First-principles data

Calculations on Ga-site Ag in CuAu-I ordered GaInAs2 in P-4m2, No. 115 (In and Ga in alternate (001) planes (the real alloy is mostly random), charge -2, atom: In with 4 As at 2.58 to 2.64 Å, 4.2 Å from the defect) with HSE06 ΔSCF on r²SCAN geometries (remark: such values missed their lab check, which had only other elements; one k-point can split like atoms by about 0.3 eV) yield an In 3d core-level shift relative to the perfect crystal of -0.52 eV.

Calculations on an In atom (neighbours O at 2.06, 2.10, 2.18 and 2.29 Å; H at 1.74 Å; nearest metal In at 3.20 Å; 1.74 Å from the defect) at an O vacancy holding one H (charge -1; as H on metal; the missing O was bonded to 4 In; nearest metals In at 1.7 Å, In at 2.3 Å, In at 2.4 Å, In at 2.7 Å and In at 3.2 Å) in amorphous In-Ga oxide (In:Ga = 3:1) with HSE06 ΔSCF on r²SCAN geometries (remark: not checked against measurements; a learned potential made the glass; it may ionize in a larger cell; metals trap two of the electrons, and in HSE06 such forms are almost never as stable as charge +1; without the cell's charged background, about 0.2 eV higher per unit of positive charge) yield an indium 3d core-level binding energy minus its mean value in the film without defects of -0.59 eV.

Calculations on an In atom (neighbours O at 2.08, 2.16, 2.17, 2.23 and 2.27 Å; nearest metal Ga at 2.93 Å; 3.03 Å from the defect) at an O vacancy (charge +2; the missing O was bonded to 1 In, 1 Ga and 1 Zn; nearest metals Ga at 1.9 Å, Zn at 2.1 Å, In at 3.0 Å, In at 3.1 Å and In at 3.4 Å) in amorphous InGaZnO_x (In/Ga/Zn molar ratio 1/2/1) with r²SCAN ΔSCF (remark: not checked against measurements; a learned potential made the glass; the structure isn't a minimum in HSE06; includes a lasting rearrangement of the glass; without the cell's charged background, about 0.2 eV higher per unit of positive charge) yield an indium 3d core-level binding energy minus its mean value in the film without defects of 1.07 eV.

With HSE06 ΔSCF on r²SCAN geometries, we obtain for an In atom (with a share of the trapped electrons; neighbours O at 2.19, 2.20, 2.40 and 2.43 Å; nearest metal Zn at 2.85 Å; 1.94 Å from the defect) at an O vacancy (charge 0; the missing O was bonded to 1 In and 3 Zn; nearest metals Zn at 1.5 Å, In at 1.9 Å, Zn at 2.3 Å, Zn at 2.5 Å and Zn at 3.7 Å) in amorphous In-Ga-Zn oxide (In:Ga:Zn = 2:1:2) (remark: not checked against measurements; a learned potential made the glass) an indium 3d core-level binding energy minus its mean value in the film without defects of -0.19 eV.

With r²SCAN ΔSCF, we obtain for a metal with a share of the trapped electrons at interstitial H (charge -1; with two electrons trapped on metals) in InGaZnO4 (amorphous, quench rate = 3 K/ps) (remark: not checked against measurements; a learned potential made the glass; without the cell's charged background, about 0.2 eV higher per unit of positive charge; most sites may ionize in a larger cell; some sites aren't minima in HSE06; most sites include a lasting rearrangement of the glass; most sites are probably less stable than at charge +1) an In 3d BE shift vs. the defect-free film's In mean (average of 33 In sites) of -0.50 eV, a lowest shift in In 3d core-electron binding energy (ΔCEBE) among 33 indium sites, measured from the indium mean in the defect-free film of -1.22 eV, an In 3d core-level shift (CLS) from the mean In 3d BE of the defect-free film, maximum across the 33 sites that are In of -0.05 eV, an In 3d core-level shift (CLS) averaged over the 8 sites with 3 O as bonded neighbours and referenced to the mean In binding energy in the defect-free film of -0.58 eV, an In 3d core-level shift (CLS) averaged over the 18 sites with 4 O as bonded neighbours and referenced to the mean In binding energy in the defect-free film of -0.43 eV and an In 3d core-level shift (CLS) averaged over the 7 sites with 5 O as bonded neighbours and referenced to the mean In binding energy in the defect-free film of -0.59 eV.

Calculations on an In atom (with a share of the trapped electrons; neighbours O at 2.11, 2.17 and 2.18 Å; nearest metal In at 2.99 Å; 1.66 Å from the defect) at an O vacancy (charge 0; the missing O was bonded to 4 In; nearest metals In at 1.7 Å, In at 2.4 Å, In at 2.5 Å, In at 2.8 Å and Zn at 3.7 Å) in amorphous In-Zn mixed oxide with a molar In-to-Zn ratio of 2:1 with HSE06 ΔSCF on r²SCAN geometries (remark: not checked against measurements; a learned potential made the glass; includes a lasting rearrangement of the glass) yield an indium 3d core-level binding energy minus its mean value in the film without defects of -0.27 eV.

Calculations on an In atom (with a share of the trapped electrons; neighbours O at 2.14, 2.15 and 2.17 Å; nearest metal Ga at 2.69 Å; 1.69 Å from the defect) at an O vacancy (charge 0; the missing O was bonded to 1 In and 2 Ga; nearest metals Ga at 1.6 Å, In at 1.7 Å, Ga at 2.8 Å, Ga at 3.2 Å and Ga at 3.6 Å) in amorphous InGaZnO_x (In/Ga/Zn molar ratio 2/3/1) with HSE06 ΔSCF on r²SCAN geometries (remark: not checked against measurements; a learned potential made the glass; includes a lasting rearrangement of the glass) yield an indium 3d core-level binding energy minus its mean value in the film without defects of -0.29 eV.

With HSE06 ΔSCF, we obtain for an In atom (bonded to 6 O at 2.07 to 2.38 Å; 3.4 Å from the defect's centre; 0.1 Å into the amorphous InGaZnO4 from the interface) at an O vacancy with added H and F (charge +2; 0.9 Å into the amorphous InGaZnO4 from the interface) in a stack of SiO2 on InGaZnO4 (both amorphous, model 2) (remark: atoms' shifts narrowly missed their lab check; one small model of the interface) an In 3d core-electron binding energy shift (ΔCEBE), zeroed at the interior average of the amorphous InGaZnO4 film without the defect of 0.79 eV.

Calculations on an In atom (neighbours O at 2.05, 2.06, 2.07, 2.09 and 2.52 Å; nearest metal Zn at 3.18 Å; 2.58 Å from the defect) at interstitial H (charge +1; as a hydroxyl; nearest metals In at 2.6 Å, In at 2.7 Å, In at 2.8 Å, In at 2.9 Å and Ga at 3.1 Å) in amorphous InGaZnO_x (In/Ga/Zn molar ratio 4/2/3) with r²SCAN ΔSCF (remark: not checked against measurements; a learned potential made the glass; without the cell's charged background, about 0.2 eV higher per unit of positive charge) yield an indium 3d core-level binding energy minus its mean value in the film without defects of 0.29 eV.

Calculations on a complex of Ga-site In and Ga-site In in monoclinic gallium oxide (charge 0, on the Ga site with 6 O at 1.94 to 2.07 Å, atom: In with 6 O at 2.07 to 2.21 Å, part of the defect) with PBEsol ΔSCF on r²SCAN geometries (remark: such values missed their lab check, which had only other elements) yield an In 3d binding energy minus that of indium substituting for gallium in charge state 0 of 0.02 eV.

With HSE06 ΔSCF, we obtain for an In atom (bonded to 5 O at 2.05 to 2.36 Å; 3.3 Å from the defect's centre; 0.4 Å into the amorphous In3GaZn2O8 from the interface) at C on O's site with added H (charge +7; 0.6 Å into the amorphous In3GaZn2O8 from the interface) in a stack of non-crystalline Al2O3 layer over a non-crystalline In3GaZn2O8 underlayer (remark: atoms' shifts narrowly missed their lab check; one small model of the interface; includes a wider rearrangement of the stack; an unsure alignment; atoms move off their sites) an In 3d core-electron binding energy shift (ΔCEBE), zeroed at the interior average of the amorphous In3GaZn2O8 film without the defect of 1.63 eV.

Calculations on an In atom (with a share of the trapped electrons; neighbours O at 2.05, 2.09 and 2.23 Å; nearest metal Ga at 2.62 Å; 2.1 Å from the defect) at an O vacancy holding one H (charge -1; as H on metal; the missing O was bonded to 2 In, 1 Ga and 1 Zn; nearest metals Ga at 2.1 Å, In at 2.1 Å, Zn at 2.5 Å, In at 2.5 Å and In at 3.6 Å) in amorphous In-Ga-Zn oxide (In:Ga:Zn = 3:2:1) with r²SCAN ΔSCF (remark: not checked against measurements; a learned potential made the glass; metals trap two of the electrons, and in HSE06 such forms are almost never as stable as charge +1; includes a lasting rearrangement of the glass; without the cell's charged background, about 0.2 eV higher per unit of positive charge) yield an indium 3d core-level binding energy minus its mean value in the film without defects of -0.12 eV.

With PBEsol ΔSCF on r²SCAN geometries, we obtain for a complex of a P vacancy defect and In-site Mg in indium phosphide (InP) (charge 0, atom: In with 3 P at 2.60 to 2.66 Å and 1 In at 3.23 Å, 2.1 Å from the defect) (remark: such values missed their lab check, which had only other elements; one k-point can split like atoms by about 0.3 eV) an In 3d core-level shift relative to the perfect crystal of -0.06 eV.

Calculations on an In atom (with a share of the trapped electrons; neighbours O at 2.11, 2.12, 2.13 and 2.18 Å; nearest metal Zn at 2.83 Å; 2.09 Å from the defect) at an O vacancy (charge 0; the missing O was bonded to 3 In and 1 Zn; nearest metals Zn at 1.5 Å, In at 2.1 Å, In at 2.1 Å, In at 2.6 Å and In at 3.5 Å) in amorphous InGaZnO_x (In/Ga/Zn molar ratio 2/1/1) with HSE06 ΔSCF on r²SCAN geometries (remark: not checked against measurements; a learned potential made the glass; it may ionize in a larger cell) yield an indium 3d core-level binding energy minus its mean value in the film without defects of -0.78 eV.

With HSE06 ΔSCF on r²SCAN geometries, we obtain for an In atom (with a share of the trapped electrons; neighbours O at 2.06, 2.15, 2.18 and 2.27 Å; nearest metal In at 2.82 Å; 2.25 Å from the defect) at an O vacancy holding one H (charge -1; as H on metal; the missing O was bonded to 3 In; nearest metals In at 1.7 Å, In at 2.0 Å, In at 2.3 Å, In at 2.9 Å and Zn at 3.4 Å) in amorphous In-Zn mixed oxide with a molar In-to-Zn ratio of 5:1 (remark: not checked against measurements; a learned potential made the glass; the structure isn't a minimum in HSE06; it may ionize in a larger cell; metals trap two of the electrons, and in HSE06 such forms are almost never as stable as charge +1; without the cell's charged background, about 0.2 eV higher per unit of positive charge) an indium 3d core-level binding energy minus its mean value in the film without defects of -0.47 eV.

With r²SCAN ΔSCF on HSE06 geometries, we obtain for an In atom (bonded to 5 O at 2.07 to 2.43 Å; 2.5 Å from the defect's centre; 3.1 Å into the amorphous In2O3 from the interface) at an O vacancy (charge +2; 1.3 Å into the amorphous In2O3 from the interface) in a stack of non-crystalline HfO2 layer over a non-crystalline In2O3 underlayer (remark: atoms' shifts narrowly missed their lab check; one small model of the interface; includes a wider rearrangement of the stack) an In 3d core-electron binding energy shift (ΔCEBE), zeroed at the interior average of the amorphous In2O3 film without the defect of 0.55 eV.